First-principles data

## 4H-SiC, vanadium-on-Si substitution adjacent to an As-on-Si substitution, 4H polytype, charge 0, spin 1, on the hexagonal site of Si and the quasi-cubic site of Si, about Cs symmetry, nucleus: Si with 4 C at 1.85 to 1.91 Å, 3.01 Å from the atom with the most spin
r2SCAN on HSE06 geometries results
remark: the isotropic part lacks core polarization
isotropic ²⁹Si hyperfine coupling a: -21.2 MHz
axial ²⁹Si hyperfine coupling b (A∥ = a + 2b): -0.96 MHz

## diamond cubic Si (space group Fd-3m), Sn on Si's site next to interstitial Cr, charge +1, spin 5/2, about C2v symmetry, nucleus: Si with 4 Si at 2.32 to 2.36 Å, 4.83 Å from the atom with the most spin, mean of 2 alike
r2SCAN on HSE06 geometries results
remark: the isotropic part lacks core polarization
isotropic ²⁹Si hyperfine coupling a: -4.38 MHz
axial ²⁹Si hyperfine coupling b (A∥ = a + 2b): -0.33 MHz